Simulation summary

Calculations on F interstitial in amorphous In-Zn-O (In:Zn = 2:1) (averaged over sites) with r²SCAN + transition-state theory (remark: a learned potential made the glass; not checked against measurements; a lower hop is often missed; one hop doesn't show how mobile it is) yield a log10(rate/s⁻¹) of the lowest-barrier F hop to a new site, q = -1, T = 100 °C of -0.1, a log10(rate/s⁻¹) of the lowest-barrier F hop to a new site, q = -1, T = 250 °C of 3.6 and a log10(rate/s⁻¹) of the lowest-barrier F hop to a new site, q = -1, T = 400 °C of 5.7. Calculations on interstitial F in a non-crystalline In-Ga-Zn mixed oxide (In:Ga:Zn = 1:3:2 by moles of metal) (averaged over sites) with HSE06 + transition-state theory with r²SCAN prefactors (remark: a learned potential made the glass; not checked against measurements; a lower hop is often missed; one hop doesn't show how mobile it is) yield a log10(rate/s⁻¹) of the lowest-barrier F hop to a new site, q = -1, T = 100 °C of -2.3, a log10(rate/s⁻¹) of the lowest-barrier F hop to a new site, q = -1, T = 250 °C of 2.1 and a log10(rate/s⁻¹) of the lowest-barrier F hop to a new site, q = -1, T = 400 °C of 4.5. With HSE06 + transition-state theory with r²SCAN prefactors, we obtain for O interstitial in amorphous In-Ga-O (In:Ga = 1:1) (averaged over sites) (remark: a learned potential made the glass; not checked against measurements; it may sooner change its charge at most sites; a lower hop is often missed) a log10 Γ for the lowest-barrier hop of the O–O bond onto a different pair of O, Γ in s⁻¹, q = 0, 100 °C of -3.8, a log10 Γ for the lowest-barrier hop of the O–O bond onto a different pair of O, Γ in s⁻¹, q = 0, 250 °C of 1.0 and a log10 Γ for the lowest-barrier hop of the O–O bond onto a different pair of O, Γ in s⁻¹, q = 0, 400 °C of 3.7. Calculations on F interstitial in amorphous In-Zn-O (In:Zn = 1:5) (averaged over sites) with HSE06 + transition-state theory with r²SCAN prefactors (remark: a learned potential made the glass; not checked against measurements; a lower hop is often missed; one hop doesn't show how mobile it is) yield a log10(rate/s⁻¹) of the lowest-barrier F hop to a new site, q = -1, T = 100 °C of 0.3, a log10(rate/s⁻¹) of the lowest-barrier F hop to a new site, q = -1, T = 250 °C of 4.1 and a log10(rate/s⁻¹) of the lowest-barrier F hop to a new site, q = -1, T = 400 °C of 6.1. Calculations on an O vacancy in amorphous InGaZnO4 (cooled at 270 K/ps) (mean over sites) with HISS + transition-state theory with r²SCAN prefactors (remark: a learned potential made the glass; not checked against measurements; in r2SCAN it would probably ionise first at most sites; a larger cell would probably lower r2SCAN's barrier at most sites) yield a log10(rate/s⁻¹) at T = 100 °C, vacancy migration by the lowest-barrier single hop, charge 0 of -11.9, a log10(rate/s⁻¹) at T = 250 °C, vacancy migration by the lowest-barrier single hop, charge 0 of -4.5 and a log10(rate/s⁻¹) at T = 400 °C, vacancy migration by the lowest-barrier single hop, charge 0 of -0.4. Calculations on a molecule of H$_2$ occupying an interstice in an amorphous oxide of Ga and Zn in the atomic ratio 1:5 (average over sites adjacent to voids) with DD-PBE0 + transition-state theory with r²SCAN prefactors (remark: a learned potential made the glass; not checked against measurements) yield a log10 of the hop frequency (s⁻¹) of H$_2$ over its lowest migration barrier at 100 °C, q = 0 of 0.3, a log10 of the hop frequency (s⁻¹) of H$_2$ over its lowest migration barrier at 250 °C, q = 0 of 3.7 and a log10 of the hop frequency (s⁻¹) of H$_2$ over its lowest migration barrier at 400 °C, q = 0 of 5.5. With DD-PBE0 + transition-state theory with r²SCAN prefactors, we obtain for molecular H$_2$ trapped interstitially in an amorphous In/Ga/Zn oxide, In:Ga:Zn = 1:4:1 (average over sites adjacent to voids) (remark: a learned potential made the glass; not checked against measurements) a log10 of the hop frequency (s⁻¹) of H$_2$ over its lowest migration barrier at 100 °C, q = 0 of -2.6, a log10 of the hop frequency (s⁻¹) of H$_2$ over its lowest migration barrier at 250 °C, q = 0 of 1.7 and a log10 of the hop frequency (s⁻¹) of H$_2$ over its lowest migration barrier at 400 °C, q = 0 of 4.1. Calculations on a single H trapped at an O vacancy in amorphous In–Ge–O with an In:Ge cation ratio of 5:1 (averaged over sites) with r²SCAN + transition-state theory (remark: a learned potential made the glass; not checked against measurements; in r2SCAN it would probably ionise first at some sites) yield a lg(k/s⁻¹) for the lowest-barrier H jump from metal to metal at 100 °C in charge state +1 of -7.1, a lg(k/s⁻¹) for the lowest-barrier H jump from metal to metal at 250 °C in charge state +1 of -1.5 and a lg(k/s⁻¹) for the lowest-barrier H jump from metal to metal at 400 °C in charge state +1 of 1.7.